| formula | symmetry | theory | result |
|---|---|---|---|
| tetragonal intermetallic YHfRuIr | #139 | DFT-HSE06 | DOS within ~0.4 eV of E_F 0.278 states/eV per atom; isotropic shear modulus μ (Hill approximation) 81.95 GPa; Hill Young's modulus E_H 211.8 GPa; largest normal-mode wavenumber at the simulation cell's Brillouin-zone center 230.8 cm-1; formation energy referenced to the P4/mmm phases of YHfIr2 and YHfRu2 -47.02 meV/atom; Poisson's ratio (Hill) 0.292 |
| monoclinic intermetallic AuSn2Bi3 | #9 | DFT-r2SCAN | DOS within ~0.4 eV of E_F 0.224 states/eV per atom; largest normal-mode wavenumber at the simulation cell's Brillouin-zone center 149.3 cm-1 |
| rhombohedral intermetallic Hf3Nb3Au2 | #155 | WC | DOS within ~0.4 eV of E_F 0.708 states/eV per atom |
| orthorhombic scandium nickel rhodium boride (Sc2Ni3Rh3B4) | #65 | DFT-PBEsol | DOS within ~0.4 eV of E_F 0.418 states/eV per atom; isotropic shear modulus μ (Hill approximation) 122.2 GPa; Hill Young's modulus E_H 311.5 GPa; largest normal-mode wavenumber at the simulation cell's Brillouin-zone center 766.2 cm-1; Poisson's ratio (Hill) 0.274; polycrystalline longitudinal elastic wave velocity v_l 7.229 km/s |
| monoclinic strontium calcium nickel silicide (Sr2CaNi3Si6) | #12 | DFT-PBEsol | DOS within ~0.4 eV of E_F 0.367 states/eV per atom; largest normal-mode wavenumber at the simulation cell's Brillouin-zone center 364.0 cm-1; formation energy referenced to the R-3m phases of SrNiSi2 and CaNiSi2 4.305 meV/atom |
| orthorhombic calcium lanthanum cadmium silicide (CaLaCd2Si2) | #44 | rVV10 | DOS within ~0.4 eV of E_F 0.510 states/eV per atom |
| hexagonal tantalum zirconium vanadium nitride (Ta2Zr3VN6) | #187 | DFT (LDA) | DOS within ~0.4 eV of E_F 0.414 states/eV per atom |
| trigonal intermetallic V2W | #164 | TM | DOS within ~0.4 eV of E_F 1.186 states/eV per atom |
| orthorhombic Ca2Co4Si2GeSb | #38 | DFT (LDA) | DOS within ~0.4 eV of E_F 0.628 states/eV per atom |
| hexagonal barium strontium gallium silicide (BaSr3Ga4Si4) | #187 | r2SCAN+rVV10 | DOS within ~0.4 eV of E_F 0.357 states/eV per atom |
| monoclinic platinum nickel telluride (PtNiTe4) | #10 | HSE06+D3(BJ) | DOS within ~0.4 eV of E_F 0.366 states/eV per atom |
| rhombohedral Pt3SSe5 | #146 | optB88-vdW | DOS within ~0.4 eV of E_F 0.226 states/eV per atom |
| tetragonal PbGe3Te8 | #89 | DFT-HSE06 | DOS within ~0.4 eV of E_F 0.148 states/eV per atom; largest normal-mode wavenumber at the simulation cell's Brillouin-zone center 178.1 cm-1 |
| orthorhombic La4Ni4As2SbP | #44 | DFT-r2SCAN | DOS within ~0.4 eV of E_F 0.492 states/eV per atom; largest normal-mode wavenumber at the simulation cell's Brillouin-zone center 326.8 cm-1 |
| Ta2W2Ru | Fmmm | SOGGA11 | DOS within ~0.4 eV of E_F 0.717 states/eV per atom |
| La3YSc4Sb4 | I4mm | r2SCAN+SOC | DOS within ~0.4 eV of E_F 0.970 states/eV per atom |
| hexagonal intermetallic SrCo2Al9 | #191 | DFT-HSE06 | DOS within ~0.4 eV of E_F 0.129 states/eV per atom |
| Ti3WAl2 | P4/mmm | vdW-DF-C09 | DOS within ~0.4 eV of E_F 0.724 states/eV per atom |
| monoclinic Sc2PS | #12 | DFT-r2SCAN | DOS within ~0.4 eV of E_F 0.377 states/eV per atom; largest normal-mode wavenumber at the simulation cell's Brillouin-zone center 359.6 cm-1 |
| trigonal zirconium titanium molybdenum nitride (Zr4TiMoN6) | #156 | DFT-r2SCAN | DOS within ~0.4 eV of E_F 0.425 states/eV per atom |
| Mg3TaNb2N6 | C2/m | r2SCAN+SOC | DOS within ~0.4 eV of E_F 0.325 states/eV per atom; formation energy referenced to the R-3m phases of MgTaN2 and MgNbN2 -5.281 meV/atom |
| tetragonal ZrTiCl4F2 | #139 | DFT-PBEsol | DOS within ~0.4 eV of E_F 0.484 states/eV per atom; degree of spin polarisation around E_F 57.83 %; isotropic shear modulus μ (Hill approximation) 28.33 GPa; Hill Young's modulus E_H 72.97 GPa; largest normal-mode wavenumber at the simulation cell's Brillouin-zone center 495.6 cm-1; largest single-site spin moment (m_max) 1.013 μ_B |
| HfTi2CN | Imm2 | DFT-PBEsol | DOS within ~0.4 eV of E_F 0.428 states/eV per atom; largest normal-mode wavenumber at the simulation cell's Brillouin-zone center 660.0 cm-1; formation energy referenced to the Immm phases of HfTi2N2 and HfTi2C2 -23.49 meV/atom |
| orthorhombic tantalum vanadium selenide (TaV5Se4) | #65 | HISS | DOS within ~0.4 eV of E_F 0.497 states/eV per atom |